Simulation summary

Task: estimate the DFT-r2SCAN result for Ga3 La1 N4 (space group P3_121) (without spin polarization).
Answer: D_calc 6.44 g/cc and atomization energy per atom 4.74 eV per atom

Q: What does r2SCAN+rVV10 give for cobalt monosulfide (CoS) (space group R3m) (without spin polarization)?
A: The E_f is -0.4 eV per atom.
When CoS (α) is measured, the formation enthalpy is -19.8 kcal/mol (298 K).

Task: estimate the DFT-HSE06 result for Cs2 Mg1 Te2 (space group P-4m2).
Answer: calculated energy gap 2.0 eV

Task: estimate the DFT-r2SCAN result for Ga2 Ge1 N4 Sr1 (space group Pc).
Answer: volume 13 A^3/atom